## K₅CmMo₄O₁₆ (P2/m)
r2SCAN results
E_hull: 4 meV atom⁻¹
cohesive energy Ec: 5.34 eV atom⁻¹
density: 4.11 g/cm³
total magnetic moment: 7 μB per formula unit
formation enthalpy with spin-orbit coupling: -2.411 eV atom⁻¹

## C₁₅H₁₂AgF₃N₄O₃S (P1̄)
r2SCAN+rVV10 results
electron effective mass mn* (density of states): 5.3 m0
Nc at 300 K: 3.1e+20 cm⁻³
CB1–CB2 separation: 0.04 eV
effective mass of holes: 9.1 m0
hole DOS mass mdh: 12 m0
hole effective density of states (Nv) at 300 K: 1e+21 cm⁻³